Simulation summary

Formula & Symmetry & Case & Theory & Remark & Result \\
\hline
GaAl2N3 & Cm & at 600 K & DFT (r2SCAN) & - & phonon frequency below which 50% of the heat is carried for a grain size of 100 nm 170 cm^-1; phonon frequency below which 90% of the heat is carried for a grain size of 100 nm 384 cm^-1 \\
Ca2CuFeO3S & P4/nmm & - & DFT (r2SCAN) & has imaginary modes & minimum phonon frequency (negative if imaginary) -91 cm^-1; largest phonon frequency in the Brillouin zone 738 cm^-1; maximum longitudinal phonon frequency at the Gamma point 737 cm^-1 \\
Ba6Sc2W3O18 & R-3m & holes & HSE06 + spin-orbit coupling & - & maximum PF/τ at 300 K 24 ×10¹⁰ W/(m K² s); maximum PF/τ at 600 K 36 ×10¹⁰ W/(m K² s); maximum PF/τ at 900 K 40 ×10¹⁰ W/(m K² s) \\
CaAl₁₂Si₄O₂₇ & P3̄, trigonal & at a temperature of 600 K & DFT (r2SCAN) & - & a-axis lattice thermal conductivity of a single 100 nm grain 4.5 W/(m·K); lattice thermal conductivity along the b axis within a single 100 nm grain 4.5 W/(m·K); c-axis κ_ph within one 100 nm crystallite 4.2 W/(m·K) \\
LaZn₂ & Imma, orthorhombic & - & DFT (r2SCAN) & - & EPC constant λ 0.99; partial λ of the lowest three phonon branches relative to λ_tot 43 %; superconducting transition temperature 6.1 K; T_c (anisotropic) 6.2 K; McMillan T_c 6.2 K; Allen–Dynes T_c 6.6 K \\
La₂AgGaS₅ & Cmc2₁, orthorhombic & - & hybrid DFT (HSE06) & - & high-frequency dielectric constant 6.84; refractive index 2.62; birefringence 0.076; normal-incidence reflectance below the band gap 0.200; high-frequency polarizability α_∞ 31.5 Å³ per formula unit \\
Ba₃Si₄P₆ & P2₁/m, monoclinic & electrons & HSE06 + spin-orbit coupling & - & 900 K Seebeck coefficient when doped to 1e+18 carriers per cubic centimeter -590 μV K⁻¹; 900 K Seebeck coefficient when doped to 1e+19 carriers per cubic centimeter -399 μV K⁻¹; 900 K Seebeck coefficient when doped to 1e+20 carriers per cubic centimeter -210 μV K⁻¹; 900 K Seebeck coefficient when doped to 1e+21 carriers per cubic centimeter -61 μV K⁻¹ \\
AuSb2Xe2F12 & P-1 & - & r2SCAN+rVV10 & - & avg. on-site spring constant k of Au 153 N/m; avg. on-site spring constant k of Sb 795 N/m; avg. on-site spring constant k of Xe 52 N/m; avg. on-site spring constant k of F 158 N/m \\
orthorhombic gallium sesquiselenide & - & at a temperature of 600 K & r2SCAN+rVV10 & - & wavenumber below which vibrational modes carry 50% of the heat current 46 cm^-1; wavenumber below which vibrational modes carry 90% of the heat current 95 cm^-1 \\
Ag₂SiO₃ (silver metasilicate) & P2₁2₁2₁, orthorhombic & holes & HSE06 + spin-orbit coupling & - & 600 K Seebeck coefficient when doped to 1e+18 carriers per cubic centimeter 708 μV K⁻¹; 600 K Seebeck coefficient when doped to 1e+19 carriers per cubic centimeter 510 μV K⁻¹; 600 K Seebeck coefficient when doped to 1e+20 carriers per cubic centimeter 313 μV K⁻¹; 600 K Seebeck coefficient when doped to 1e+21 carriers per cubic centimeter 133 μV K⁻¹ \\
Li₄Al₃Ge₃O₁₂Cl & P4̄3n, cubic & - & DFT (r2SCAN) & - & high-frequency dielectric constant 2.51; ε_ion 2.88; refractive index 1.58; birefringence 0.000; normal-incidence reflectance below the band gap 0.051; high-frequency polarizability α_∞ 25.3 Å³ per formula unit \\
Na₂B₂S₅ & Pnma, orthorhombic & - & DFT (r2SCAN) & - & single-axis rms displacement u_rms (Na, 298 K) 0.213 Å; single-axis rms displacement u_rms (B, 298 K) 0.152 Å; single-axis rms displacement u_rms (S, 298 K) 0.167 Å \\
2H-WS2 & P63/mmc & - & r2SCAN and r2SCAN+rVV10 & - & static relative permittivity 10.7 \\
PdRhF₆ & P2₁/c, monoclinic & - & r2SCAN and HSE06 & - & highest LO frequency of the IR-active modes 600 cm^-1 \\
Cs₂ZnH₄ & Pnma, orthorhombic & - & DFT (r2SCAN) & - & √⟨u_a²⟩ of H at 298 K 0.221 Å; root mean square displacement (RMSD) of H along the crystallographic b axis at 298 K 0.220 Å; √⟨u_c²⟩ of H at 298 K 0.224 Å \\
Ca₃Al₃NbSi₂O₁₄ & P321, trigonal & - & DFT (r2SCAN) & - & single-axis rms displacement u_rms (Ca, 298 K) 0.097 Å; single-axis rms displacement u_rms (Al, 298 K) 0.074 Å; single-axis rms displacement u_rms (Nb, 298 K) 0.067 Å; single-axis rms displacement u_rms (Si, 298 K) 0.072 Å; single-axis rms displacement u_rms (O, 298 K) 0.093 Å \\